formula	case	functional	remark	vertical level above valence band of GaN (charge 0 to -1) [eV]	relaxation energy after the vertical transition (charge 0 to -1) [eV]	vertical level above valence band of GaN (charge -1 to 0) [eV]	relaxation energy after the vertical transition (charge -1 to 0) [eV]	mass-weighted displacement ΔQ between the charge states (0/-1) [amu^½ Å]
N vacancy near the interface of pseudomorphic Al0.5Ga0.5N on GaN(0001)	3.6 Å into the GaN from interface 2 (N-face (000-1) GaN against Al0.5Ga0.5N), site bonded to 4 Ga	DFT-HSE06	one site in one model; this method missed its lab check	3.90	0.73	2.38	0.79	3.0
interstitial H near the Al2SiO5/GaN(0001) interface	in GaN, 5.1 Å from interface 2 on its N face (000-1) facing Al2SiO5, relaxed with 1 N bond(s) at charge +1 and 3 Ga bond(s) at charge -1	DFT-HSE06	one site in one model; a metastable level; this method missed its lab check	3.09	1.11	1.07	0.91	2.3